Simulation summary

Ti2PtSe6 [C2/m, no. 12], 4.5 GPa | LDA | DOS near EF (about ±0.2 eV): 0.293 states/eV per atom
Sc2CuC2 [C2/m, no. 12], -3% uniaxial strain parallel to [001] | HSE06 | DOS near EF (about ±0.2 eV): 0.172 states/eV per atom
TiTaGe [P4/nmm, no. 129] | r²SCAN | DOS near EF (about ±0.2 eV): 0.548 states/eV per atom
Sr3MoSe6 [C2/m] | OFR2 (remark: doubtful: a missing or small moment may come from starting with too little spin, or none) | DOS near EF (about ±0.2 eV): 0.621 states/eV per atom
Hf4ScGaN2 [P-6m2], +1% uniaxial strain along [1-100] | MGGAC | DOS near EF (about ±0.2 eV): 0.416 states/eV per atom
Ba4Pt [Pm-3m, no. 221], under biaxial strain of +1.5% in the (001) plane, other dimensions fixed | optB88-vdW | DOS near EF (about ±0.2 eV): 0.790 states/eV per atom
Hf3Ge2 [P4/mbm, no. 127], shear strain of +6.75% between the [001] and [110] directions | HSE06 | DOS near EF (about ±0.2 eV): 0.483 states/eV per atom | strain energy per atom: 30.36 meV atom⁻¹ | τ: 7.610 GPa
FeNiAs [P-62m], spins 120° order | GGA-PBEsol | DOS near EF (about ±0.2 eV): 0.750 states/eV per atom | largest local magnetic moment (spin contribution): 1.888 Bohr magnetons | relative energy ΔE (FM start = 0): 21.06 meV per Fe atom
Pb7Bi2 [P-31m, no. 162], ε_biax = -2.4% in the (0001) plane | LDA (remark: doubtful: the k-mesh, or the interpolation on it, may be too coarse) | DOS near EF (about ±0.2 eV): 0.610 states/eV per atom | strain energy per atom: 7.452 meV atom⁻¹ | average in-plane stress (tensile positive): -2.010 GPa
TiNi2Si6 [P-3m1, no. 164] | r²SCAN+rVV10 | DOS near EF (about ±0.2 eV): 0.361 states/eV per atom
SrMg2Pd [Cmcm, no. 63] | BEEF-vdW (remark: doubtful: the k-mesh, or the interpolation on it, may be too coarse) | DOS near EF (about ±0.2 eV): 0.614 states/eV per atom
TiAu2In [P4/mmm, no. 123] | WC | DOS near EF (about ±0.2 eV): 0.573 states/eV per atom | average electron speed at the Fermi level: 5.455 10⁵ m/s | spin polarization near the Fermi level: 9.36 % | largest local magnetic moment (spin contribution): 0.516 Bohr magnetons
Co2Pt2Ni3 [Cm, no. 8] | LDA | DOS near EF (about ±0.2 eV): 1.164 states/eV per atom | spin polarization near the Fermi level: -67.04 % | largest local magnetic moment (spin contribution): 1.779 Bohr magnetons
AuZn5 [P-62m, no. 189] | GGA-PBEsol | DOS near EF (about ±0.2 eV): 0.163 states/eV per atom | energy per atom referenced to the Cmmm structure: -45.74 meV atom⁻¹
Cu2HgGeSe3Te [Cm], +2.4% uniaxial strain along [010] | GGA-PBEsol | DOS near EF (about ±0.2 eV): 0.081 states/eV per atom | strain energy per atom: 2.490 meV atom⁻¹ | axial stress under uniaxial loading (tensile positive): 1.364 GPa
LiCo3C [Pm-3m, no. 221] | PBEsol+SOC | DOS near EF (about ±0.2 eV): 1.002 states/eV per atom | largest local magnetic moment (spin contribution): 0.716 Bohr magnetons | maximum on-site orbital magnetic moment (absolute value): 0.096 Bohr magnetons
Sc4Ag2InAl [R-3m, no. 166] | GGA-PBEsol | DOS near EF (about ±0.2 eV): 0.858 states/eV per atom
Ta2VW3 [P4/mmm] | GGA-PBEsol | DOS near EF (about ±0.2 eV): 0.763 states/eV per atom
Hf4Fe3Rh [Pmmm, no. 47] | mBEEF | DOS near EF (about ±0.2 eV): 0.548 states/eV per atom | spin polarization near the Fermi level: 49.67 % | largest local magnetic moment (spin contribution): 1.026 Bohr magnetons
Ru2Ni3Al3Si2 [Amm2, no. 38] | MVS | DOS near EF (about ±0.2 eV): 0.293 states/eV per atom
MoPt3Cu2 [P4/mmm, no. 123], under biaxial strain of +1% in the (001) plane, other dimensions fixed | vdW-DF-C09 | DOS near EF (about ±0.2 eV): 0.625 states/eV per atom
In2Ga3N4Sb [R3m, no. 160] | r²SCAN | DOS near EF (about ±0.2 eV): 0.107 states/eV per atom
C15 NbCo2, -3% uniaxial strain parallel to [001] | r²SCAN (remark: doubtful: the average over energy may be far from the value at the Fermi level itself, and can even change the other way) | DOS near EF (about ±0.2 eV): 1.459 states/eV per atom
Mo3GeSi5 [I4mm, no. 107], under biaxial strain of +2% in the (110) plane, other dimensions fixed | optPBE-vdW | DOS near EF (about ±0.2 eV): 0.127 states/eV per atom | strain energy per atom: 15.97 meV atom⁻¹ | average in-plane stress (tensile positive): 8.654 GPa
DyZnSi [P-6m2, no. 187] | HSE06 | DOS near EF (about ±0.2 eV): 0.322 states/eV per atom | spin polarization near the Fermi level: -1.33 % | largest local magnetic moment (spin contribution): 5.104 Bohr magnetons
TaPt2S4Te2 [C2/m, no. 12], under biaxial strain of +4.5% in the (001) plane, other dimensions fixed | HSE06 (remark: doubtful: the run may have ended in a false, metastable or unconverged electronic or spin state) | DOS near EF (about ±0.2 eV): 0.285 states/eV per atom
V2Nb7 [C2/m, no. 12], 2 GPa | HSE06 | DOS near EF (about ±0.2 eV): 1.085 states/eV per atom
LuBiO2 [R-3m, no. 166] | rMS-RPBEl | DOS near EF (about ±0.2 eV): 0.124 states/eV per atom
Mo2WTe6 [C2/m, no. 12] | LDA | DOS near EF (about ±0.2 eV): 0.609 states/eV per atom
RaHg2P2 [P-3m1, no. 164] | r²SCAN | DOS near EF (about ±0.2 eV): 0.061 states/eV per atom
Ta6W [C2/m] | r²SCAN | DOS near EF (about ±0.2 eV): 1.090 states/eV per atom
Sn2CdS3 [I4/mmm, no. 139] | r²SCAN+rVV10 | DOS near EF (about ±0.2 eV): 0.045 states/eV per atom